Calculated properties

HISS run on Fe4Co3PtNi2(010) surface (Amm2, #38), 3.6 Å thick finished: electronic density of states near the Fermi level (within about 0.2 eV) = 0.145 states/eV per atom, DOS spin polarization near E_F = 43.57 %, maximum site-projected spin moment = 3.370 μB